1. Co3PdFe2 (P3m1): MACE-MPA-0 (machine-learned potential) lowest optical-branch frequency at the BZ center (negative for an imaginary mode) 61.32 cm-1
2. thorium diantimonide (ThSb2) (P4/nmm): PET-OMat-S (machine-learned potential) lowest optical-branch frequency at the BZ center (negative for an imaginary mode) 45.85 cm-1
3. Y2ScInN4 (C2/m), +2% biaxial strain in the (100) plane, other dimensions held: DFT (PBE) lowest optical-branch frequency at the BZ center (negative for an imaginary mode) 90.01 cm-1, average high-frequency dielectric constant 9.594, orientationally averaged refractive index in the long-wavelength limit 3.097
4. SrCaVO4 (I4mm): CHGNet 0.3.0 (machine-learned potential) lowest optical-branch frequency at the BZ center (negative for an imaginary mode) 65.71 cm-1
5. GeSb2S4 (R3m): DFT-LDA lowest optical-branch frequency at the BZ center (negative for an imaginary mode) 53.94 cm-1
6. InP (Pa-3): CHGNet 0.3.0 (machine-learned potential) lowest optical-branch frequency at the BZ center (negative for an imaginary mode) -30.30 cm-1
7. CdHgS2 (P3m1): PBE+D3(BJ) lowest optical-branch frequency at the BZ center (negative for an imaginary mode) 26.78 cm-1
8. alpha-SnO (P4/nmm), +1.5% biaxial strain in the (001) plane: DFT-LDA lowest optical-branch frequency at the BZ center (negative for an imaginary mode) 110.5 cm-1
9. HgZnSeTe (R3m): PBE+D3(BJ) lowest optical-branch frequency at the BZ center (negative for an imaginary mode) 14.62 cm-1
10. C, sheet, -2% uniaxial strain in its plane, at right angles to a shortest lattice vector: revPBE lowest optical-branch frequency at the BZ center (negative for an imaginary mode) 859.6 cm-1
11. hcp metallic silver (P6_3/mmc): PBEsol+D3(BJ) lowest optical-branch frequency at the BZ center (negative for an imaginary mode) 79.20 cm-1
12. Ir2Si (P6_3/mmc): DFT-LDA lowest optical-branch frequency at the BZ center (negative for an imaginary mode) -145.7 cm-1